Task: estimate the HSE06 result for a pair made of a substitutional iron impurity at the gallium site and a substitutional lithium impurity at the gallium site (Fe_Ga–Li_Ga) in alpha-gallium(III) nitride (charge state -1, S = 3, approximately Cs symmetry) (remark: a state with opposed spins is lower; not HSE06's ground state).
Answer: net spin on all the Fe atoms 4.11 electrons, net spin on all the Ga atoms 0.09 electrons, net spin on all the Li atoms 0.03 electrons and net spin on all the N atoms 1.77 electrons